Computed values

## wurtzite ZnO in P63mc, interstitial N, net spin 2 μB at charge +1 and 1 μB at charge 0
DFT (r2SCAN) results
mass-weighted lattice relaxation ΔQ between the +1 and 0 charge states: 2.44 amu^½ Å
maximum displacement of any atom between the q = +1 and q = 0 geometries: 0.14 Å

## m-HfO2, hydrogen-fluorine pair (H_i–F_O), charge state -2, at the O site coordinated by 4 Hf at 2.14–2.25 Å
DFT (r2SCAN) results
remark: such values missed their lab check
initial-state chemical shift of the oxygen 1s binding energy, referenced to the perfect lattice, for the atom with the higher value of 2 distinct kinds lying 3.3 Å from the centre of the defect: -0.32 eV
O 1s binding energy shift relative to defect-free bulk in the initial-state approximation (single atom 3.4 Å from the defect centre): -0.64 eV
O 1s binding energy shift relative to defect-free bulk in the initial-state approximation (single atom 3.6 Å from the defect centre): -0.48 eV

## gas-phase reaction FeI3 → FeI2 + I
a collision-limit estimate on PBE0-D3(BJ) results
remark: not checked against measurements
log10 of the upper limit to the high-pressure-limit rate constant (s⁻¹) at 200 °C: 1.2
log10 of the upper limit to the high-pressure-limit rate constant (s⁻¹) at 300 °C: 3.7
log10 of the upper limit to the high-pressure-limit rate constant (s⁻¹) at 400 °C: 5.5

## surface reaction cyclo[CH2CH2CHCHCH](ads) → CpH(ads) + H(ads) on Ir(111)
optB88-vdW//rev-vdW-DF2 results
remark: the same calculation in rev-vdW-DF2 missed its lab check
forward activation barrier from the adsorbed reactant: 0.48 eV

## Al2O3/Al0.25Ga0.75N(0001), Al atom (bonded to 4 O at 1.74 to 1.83 Å; 3.4 Å from the defect's centre; 1.9 Å into the amorphous Al2O3 from the interface at the N face (000-1) of Al0.25Ga0.75N) at an O vacancy (charge +2; 2.9 Å into the amorphous Al2O3 from the interface at the N face (000-1) of Al0.25Ga0.75N) in a stack
HSE06 ΔSCF results
remark: atoms' shifts narrowly missed their lab check; one small model of the interface; the glass has partly ordered; includes a wider rearrangement of the stack; atoms move off their sites; the frozen core made Al's shifts 12% off in test molecules; includes this model's interface dipole
Al 2p CLS vs. the mean BE in the defect-free Al0.25Ga0.75N interior: 2.88 eV

## the gas-phase dissociative ionization e⁻ + SnMeI2 → SnMeI + I⁺ + 2 e⁻
ωB97M-V//ωB97X-D3(BJ) results
remark: not checked against measurements
minimum energy thermochemically required for the reaction at 0 K: 11.67 eV

## gas-phase reaction MoCl5 + Si(OH)(OSiH3)3 → Mo(OSi(OSiH3)3)Cl4 + HCl, second reactant: a molecular model of a lone silanol; surface modeled: silica
PBE0-D3(BJ)//ωB97X-D3(BJ) results
remark: not checked against measurements
ΔH_rxn at 298 K: -44.7 kJ/mol

## surface reaction CH2C_ads → CH2_ads + C_ads at the Si-terminated (10-12) surface of NbSi2
r²SCAN+rVV10//rev-vdW-DF2 results
remark: the same calculation in rev-vdW-DF2 missed its lab check
forward activation barrier from the adsorbed reactant: 1.24 eV